First-principles data

Compound  Space group  Functional  Sommerfeld coefficient γ [mJ/(mol K²)]
Y3Ag2Al7  #166  PBEsol with the coupling to phonons  13.08
pyrite-type rhodium diselenide  -  PBEsol with the coupling to phonons  10.49